DFT results

Task: estimate the hybrid DFT (HSE06) result for the Ge–vacancy pair in diamond cubic elemental silicon [Fd-3m] (charge +1, spin 1/2, about Cs symmetry, nucleus: Si with 3 Si at 2.34 to 2.37 Å, 3.86 Å from the atom with the most spin, mean of 2 alike) (remark: sensitive to the k-mesh; rough, as it's sensitive to the k-mesh; the isotropic part lacks core polarization).
Answer: isotropic hyperfine constant a(²⁹Si) -22.2 MHz and anisotropic ²⁹Si hyperfine constant b (A∥ = a + 2b) -1.88 MHz

Task: estimate the PBEsol on HSE06 geometries result for a pair made of a Cu interstitial and C replacing Si in quartz (silicon(IV) oxide) [P3221] (charge +2, spin 1/2, about C1 symmetry, nucleus: Si with 4 O at 1.59 to 1.68 Å and 1 Cu at 2.61 Å, 2.61 Å from the atom with the most spin) (remark: the isotropic part lacks core polarization).
Answer: isotropic hyperfine constant a(²⁹Si) 10.8 MHz and anisotropic ²⁹Si hyperfine constant b (A∥ = a + 2b) -0.68 MHz

Task: estimate the PBEsol on HSE06 geometries result for a pair made of a missing Si atom and N replacing C in 4H-carborundum [P63mc] (4H polytype, charge -2, spin 1/2, on the hexagonal site of C and the quasi-cubic site of Si, about C1 symmetry, nucleus: Si with 4 C at 1.83 to 1.90 Å, 1.83 Å from the atom with the most spin, the lower in isotropic coupling's size of 2 such) (remark: the isotropic part lacks core polarization).
Answer: isotropic hyperfine constant a(²⁹Si) 21.3 MHz and anisotropic ²⁹Si hyperfine constant b (A∥ = a + 2b) 0.50 MHz

Q: What does DD-PBE0 on HSE06 geometries give for a pair made of a missing N atom and Ti replacing Si in β-trisilicon tetranitride (charge -3, spin 1, on the N site with 3 Si at a mean 1.74 Å, about Cs symmetry, nucleus: Si with 4 N at 1.65 to 1.76 Å, 3.31 Å from the atom with the most spin, mean of 2 alike) (remark: the ground state is unsure; the isotropic part lacks core polarization)?
A: The isotropic hyperfine constant a(²⁹Si) is -22.8 MHz and the anisotropic ²⁹Si hyperfine constant b (A∥ = a + 2b) is -1.03 MHz.